Formula	Space group	Case	Method	Remark	Result
O vacancy near the amorphous Al2O3/amorphous InGa3Zn2O8 interface	-	d = 2.6 Å from interface 1 into a-InGa3Zn2O8, first shell 1 Ga / 2 Zn	HSE	one site in one model; the glass itself may hold the carrier; includes a wider rearrangement of the stack; not converged with the cell's size; a lower structure may be missing; this method missed its lab check; includes rebonding	mass-weighted distortion ΔQ (+2/0) 23.7 amu^½ Å
diamond cubic Si	Fd-3m	B on Si's site next to interstitial Si, in its lowest form at each charge	DD-r²SCAN	-	lowest eigenvalue of the elastic dipole tensor in charge state +1, with the Fermi level at the VBM (positive for lattice expansion) -3.9 eV; intermediate principal component of the defect elastic dipole in charge state +1, Fermi energy at the valence-band maximum, positive for a defect that expands the host -1.2 eV; most positive principal value of the elastic dipole tensor for charge state +1, Fermi level pinned at the VBM (positive for an expansive defect) -1.2 eV